First-principles data

tetragonal AgZn₃Ca₈ (P422, no. 89) was studied in DFT (PBEsol) (remark: doubtful: the cell and its end members may not have kept one structure), where its energy of mixing from Ca2Ag and Ca2Zn in the I4/mcm structure equals -0.136 meV/atom.